crystal  symmetry  case  functional  result
InNi₆As  P4/mmm, No. 123  +1.2% biaxial strain in the (100) plane  rSCAN  calculated band gap 0.00 eV
InGa₃N₄  Cm, No. 8  -  GGA-PBE  energy of formation -0.25 eV/atom